Simulation summary

Ba1 Cu2 Mg2 (I4/mmm, No. 139), [001] axis strained uniaxially by -1.5% by r2SCAN meta-GGA => DOS near E_F (about ±0.2 eV) 0.550 states/eV per atom
chalcopyrite AgInSe2 (I-42d) by r2SCAN meta-GGA => lowest zone-centre optic mode frequency (negative when imaginary) 24.20 cm⁻¹
Al6 Cu2 Pt3 Rh1 (I4mm, No. 107) by optB88-vdW => DOS near E_F (about ±0.4 eV) 0.349 states/eV per atom
Ge1 Si3 (Cc, No. 9), [100] axis strained uniaxially by -3% by DFT-LDA => DOS near E_F (about ±0.2 eV) 0.141 states/eV per atom
Ba2AgP (R3m) by PET-MAD-S 1.6+D3(BJ) (machine-learned potential) => formation energy -0.8 eV atom⁻¹
B2 Be1 C2 (Pnnm, No. 58) by MACE-MPA-0 (machine-learned potential) => formation energy 0.0 eV atom⁻¹
Ag4 S3 Se1 (Pm, No. 6) by r2SCAN meta-GGA => formation energy -0.1 eV atom⁻¹
Y4SbP2Se (P2/m), on the lattice of Y4AsP2Se by r2SCAN+D3(BJ) => DOS near E_F (about ±0.2 eV) 0.223 states/eV per atom
Cd6 S1 Se7 Zn2 (P3m1, No. 156) by rev-vdW-DF2 => average volume per atom 28 Å3/atom
L10 AuCu, uniaxially strained by +2% along [110], zero transverse strain by r2SCAN meta-GGA => DOS near E_F (about ±0.2 eV) 0.292 states/eV per atom, Fermi-surface average of v_F 9.984 10⁵ m/s, E_strained − E_unstrained 3.455 meV atom⁻¹, uniaxial normal stress (compression negative) 3.675 GPa
Co1 Ge1 (Pnma, No. 62) by optB88-vdW => formation energy -0.2 eV atom⁻¹
Cu2TeS (Cmc21) by AM05 => formation energy 0.1 eV atom⁻¹
Cs1 Mg1 Na1 Se2 (I-4m2, No. 119) by r2SCAN+rVV10 => strong optical absorption onset E_onset at 10 μm⁻¹ 3.987 eV, optical reflectance for 589 nm light 13.78 %, refractive index at 589 nm 2.180, extinction coefficient k at 589 nm 0.000, refractive index at 193 nm 1.843, extinction coefficient k at 193 nm 1.422
Cu2SnCl6 (R3) by r2SCAN+D3(BJ) => average volume per atom 23 Å3/atom
Cd2 Ge1 P4 Sn1 (I-4, No. 82), +3.6% equibiaxial strain in (100) by HSE06 hybrid DFT => average volume per atom 25 Å3/atom
Ca1 N2 Zr1 (R-3m, No. 166), P = 4.5 GPa by r2SCAN meta-GGA => computed band gap E_g 0.8 eV
SnTe2 (P21/c) by DFT-LDA (remark: doubtful: the gap is so narrow that the bands may be crossed or inverted) => computed band gap E_g 0.1 eV
NaAgGa2Te4 (I-4) by SOGGA (remark: doubtful) => mean clamped-ion dielectric constant 9.416, n_avg (long-wavelength limit, mean over directions) 3.069
Al1 Hg1 Sc2 (Fm-3m, No. 225) by r2SCAN meta-GGA => lowest zone-centre optic mode frequency (negative when imaginary) 110.2 cm⁻¹
Nb4 Sc1 Ta3 (P4/mmm, No. 123) by r2SCAN meta-GGA => average volume per atom 19 Å3/atom
Mo7 Ta1 (P4/mmm, No. 123) by MACE-MPA-0 (machine-learned potential) => formation energy -0.1 eV atom⁻¹
K1 Na1 Rb1 Sb1 (F-43m, No. 216) by HSE06 hybrid DFT => computed band gap E_g 1.3 eV
HgBeZn2S2Se2 (P2) by DFT-LDA => average volume per atom 20 Å3/atom
PdCuZnAl (F-43m) by HSE06 hybrid DFT => formation energy -0.5 eV atom⁻¹
K4Sr4AsPBi2 (I4mm) by r2SCAN meta-GGA (remark: doubtful) => direction-averaged hole mass m_h (harmonic mean) 1.327 m0
Al8 Co1 Ni3 (Pm-3m, No. 221) by HSE06 hybrid DFT => DOS near E_F (about ±0.4 eV) 0.399 states/eV per atom, VRH shear modulus G 49.18 GPa, polycrystalline Young's modulus (Hill) 130.0 GPa, Poisson's ratio (Hill) 0.322, longitudinal wave velocity of the polycrystalline aggregate 6.676 km s⁻¹, isotropic aggregate V_S 3.422 km s⁻¹
Hf1 Mo2 Pt2 Ti3 (I4mm, No. 107) by GGA-PBEsol => computed band gap E_g 0.0 eV
O1 Se3 Te1 (P1, No. 1), +2% equibiaxial strain in (010) by HSE06 hybrid DFT (remark: without LO-TO splitting) => highest Γ-point phonon frequency 757 cm⁻¹
Ag1 Na1 Se1 (Cmme, No. 67) by GGA-PBEsol => direction-averaged hole mass m_h (harmonic mean) 1.016 m0
Co2 Cu2 Ni1 Pt1 (P4/mmm, No. 123) by r2SCAN meta-GGA => formation energy 0.1 eV atom⁻¹
Cu1 Hf1 Ir1 (Cmcm, No. 63), -2.25% equibiaxial strain in (010) by rVV10 => computed band gap E_g 0.0 eV
In2 Nb1 Ti3 (P4/mmm, No. 123), P = 10 GPa by r2SCAN+SOC => average volume per atom 17 Å3/atom